Calculated properties

GGA-PBE run on Sn2GeTe3 (space group No. 164), +2.4% strain along [1-100], no Poisson relaxation finished: average nearest-neighbour interatomic distance = 3.121 Å, shortest Te–neighbor distance in the first coordination shell = 3.050 Å, largest Te–ligand distance in the first coordination shell = 3.230 Å
GGA-PBE run on Ga2AlAs2Sb (space group No. 8), shear strain of +2.25% between the [001] and [010] directions finished: average nearest-neighbour interatomic distance = 2.521 Å, shortest Al–neighbor distance in the first coordination shell = 2.481 Å, largest Al–ligand distance in the first coordination shell = 2.683 Å
GGA-PBEsol run on MoSnS4 (space group No. 65), at the lattice parameters of VSnS4 finished: average nearest-neighbour interatomic distance = 2.388 Å, ⟨d⟩ from the Mo site to its 6 NNs = 2.373 Å
r²SCAN run on CdP2 (space group No. 98), shear strain of +3% between the [110] and [001] directions finished: average nearest-neighbour interatomic distance = 2.337 Å, shortest Cd–neighbor distance in the first coordination shell = 2.599 Å, largest Cd–ligand distance in the first coordination shell = 2.671 Å
GGA-PBEsol run on HfTiW2Mo2 (space group No. 44), +2% biaxial strain parallel to (001), zero out-of-plane strain finished: average nearest-neighbour interatomic distance = 2.801 Å, shortest W–neighbor distance in the first coordination shell = 2.655 Å, largest W–ligand distance in the first coordination shell = 2.702 Å
GGA-PBEsol run on MgZn4O5 (space group No. 119), +3% biaxial strain parallel to (110), zero out-of-plane strain finished: average nearest-neighbour interatomic distance = 2.012 Å, shortest O–neighbor distance in the first coordination shell = 2.009 Å, largest O–ligand distance in the first coordination shell = 2.019 Å
GGA-PBE run on CdGeTi2O6 (space group No. 146), at the lattice parameters of MgGeTi2O6 finished: average nearest-neighbour interatomic distance = 1.931 Å, ⟨d⟩ from the Cd site to its 6 NNs = 2.283 Å
PBE+D3(BJ) run on HfZrS2Se2 (space group No. 156), +2.4% biaxial strain parallel to (0001), zero out-of-plane strain finished: average nearest-neighbour interatomic distance = 2.608 Å, shortest Zr–neighbor distance in the first coordination shell = 2.567 Å, largest Zr–ligand distance in the first coordination shell = 2.708 Å
GGA-PBEsol run on Ga5P3As2 (space group No. 160), at the lattice parameters of In5P3As2 finished: average nearest-neighbour interatomic distance = 2.554 Å, ⟨d⟩ from the Ga site to its 4 NNs = 2.582 Å
GGA-PBEsol run on Ni4GeSi3 (space group Cmc21), on the lattice of Pt4GeSi3 finished: average nearest-neighbour interatomic distance = 2.397 Å, ⟨d⟩ from the Ni site to its 10 NNs = 2.688 Å
GGA-PBE run on In5AlN3Sb3 (space group Pm), on the lattice of Ga5AlN3Sb3 finished: average nearest-neighbour interatomic distance = 2.266 Å, average In-site bond length (first coordination sphere) = 2.647 Å
r²SCAN run on HfWCSi (space group No. 160), +1.6% biaxial strain parallel to (0001), zero out-of-plane strain finished: average nearest-neighbour interatomic distance = 2.310 Å, shortest W–neighbor distance in the first coordination shell = 2.182 Å, largest W–ligand distance in the first coordination shell = 2.182 Å
GGA-PBE run on HfZr3O8 (space group No. 1), -4.5% biaxial strain parallel to (001), zero out-of-plane strain finished: average nearest-neighbour interatomic distance = 2.030 Å, shortest Zr–neighbor distance in the first coordination shell = 1.996 Å, largest Zr–ligand distance in the first coordination shell = 2.240 Å
GGA-PBE run on CuPt-ordered Ga2PAs, +1.5% strain along [11-20], no Poisson relaxation finished: average nearest-neighbour interatomic distance = 2.416 Å, shortest P–neighbor distance in the first coordination shell = 2.391 Å, largest P–ligand distance in the first coordination shell = 2.438 Å
GGA-PBEsol run on SnSi4 (space group No. 12), at the lattice parameters of GeSi4 finished: average nearest-neighbour interatomic distance = 2.320 Å, ⟨d⟩ from the Sn site to its 4 NNs = 2.463 Å
r²SCAN run on fluorite-type LuH2, +1.5% biaxial strain parallel to (110), zero out-of-plane strain finished: average nearest-neighbour interatomic distance = 2.178 Å, shortest Lu–neighbor distance in the first coordination shell = 2.178 Å, largest Lu–ligand distance in the first coordination shell = 2.190 Å
GGA-PBE run on PbPS3, two-dimensional crystal finished: average nearest-neighbour interatomic distance = 2.243 Å, thickness between the outermost atoms = 3.424 Å, a-axis lattice constant = 6.726 Å, ⟨d⟩ from the Pb site to its 6 NNs = 3.031 Å
GGA-PBE run on SrZrO3 (space group No. 140), at the lattice parameters of SrRuO3 finished: average nearest-neighbour interatomic distance = 2.112 Å, ⟨d⟩ from the Zr site to its 6 NNs = 2.028 Å
GGA-PBEsol run on InAl5P6 (space group No. 156), at the lattice parameters of InAl5As6 finished: average nearest-neighbour interatomic distance = 2.463 Å, ⟨d⟩ from the P site to its 4 NNs = 2.490 Å
r²SCAN run on TiWNbC2 (space group R3m), on the lattice of TiWMoC2 finished: average nearest-neighbour interatomic distance = 2.118 Å, ⟨d⟩ from the Nb site to its 6 NNs = 2.211 Å
GGA-PBEsol run on K10N3I (space group No. 187), +3.6% strain along [0001], no Poisson relaxation finished: average nearest-neighbour interatomic distance = 2.928 Å, shortest I–neighbor distance in the first coordination shell = 4.044 Å, largest I–ligand distance in the first coordination shell = 4.044 Å
GGA-PBEsol run on ε-Cu3Sn (space group No. 59), +2.4% biaxial strain parallel to (001), zero out-of-plane strain finished: average nearest-neighbour interatomic distance = 2.625 Å, shortest Sn–neighbor distance in the first coordination shell = 2.743 Å, largest Sn–ligand distance in the first coordination shell = 2.795 Å
GGA-PBEsol run on HfTiGe2 (space group No. 38), shear strain of +4.5% between the [001] and [100] directions finished: average nearest-neighbour interatomic distance = 2.632 Å, shortest Ti–neighbor distance in the first coordination shell = 2.599 Å, largest Ti–ligand distance in the first coordination shell = 3.083 Å
r2SCAN+D3(BJ) run on Ga4TeSe3 (space group No. 10), +4.5% biaxial strain parallel to (001), zero out-of-plane strain finished: average nearest-neighbour interatomic distance = 2.499 Å, shortest Te–neighbor distance in the first coordination shell = 2.666 Å, largest Te–ligand distance in the first coordination shell = 2.691 Å
GGA-PBEsol run on WReS4, two-dimensional crystal finished: average nearest-neighbour interatomic distance = 2.389 Å, thickness between the outermost atoms = 3.437 Å, a-axis lattice constant = 3.139 Å, b lattice parameter = 5.625 Å, ⟨d⟩ from the Re site to its 8 NNs = 2.488 Å
GGA-PBEsol run on MgZn5Se3Te3 (space group No. 156), shear strain of +1.12% between the [11-20] and [0001] directions finished: average nearest-neighbour interatomic distance = 2.500 Å, shortest Se–neighbor distance in the first coordination shell = 2.438 Å, largest Se–ligand distance in the first coordination shell = 2.554 Å
GGA-PBEsol run on TaNbC2 (space group No. 164), at the lattice parameters of TaNbN2 finished: average nearest-neighbour interatomic distance = 2.179 Å, ⟨d⟩ from the C site to its 6 NNs = 2.210 Å
GGA-PBE run on InGaNAs (space group R3m), +4.5% shear strain between [0001] and [1-100] finished: average nearest-neighbour interatomic distance = 2.155 Å, shortest N–neighbor distance in the first coordination shell = 1.963 Å, largest N–ligand distance in the first coordination shell = 1.963 Å
GGA-PBEsol run on TiNbCo4Al2 (space group No. 25), +2% strain along [001], no Poisson relaxation finished: average nearest-neighbour interatomic distance = 2.492 Å, shortest Ti–neighbor distance in the first coordination shell = 2.396 Å, largest Ti–ligand distance in the first coordination shell = 2.783 Å
PBE+D3(BJ) run on 1T-HfS2, +2% biaxial strain parallel to (0001), zero out-of-plane strain finished: average nearest-neighbour interatomic distance = 2.552 Å, shortest S–neighbor distance in the first coordination shell = 2.552 Å, largest S–ligand distance in the first coordination shell = 2.552 Å
GGA-PBE run on WMoN2 (space group No. 25), +2% biaxial strain parallel to (010), zero out-of-plane strain finished: average nearest-neighbour interatomic distance = 2.200 Å, shortest Mo–neighbor distance in the first coordination shell = 2.217 Å, largest Mo–ligand distance in the first coordination shell = 2.274 Å
GGA-PBE run on Cs3RbCl4 (space group No. 65), +2% strain along [010], no Poisson relaxation finished: average nearest-neighbour interatomic distance = 3.582 Å, shortest Cl–neighbor distance in the first coordination shell = 3.563 Å, largest Cl–ligand distance in the first coordination shell = 4.316 Å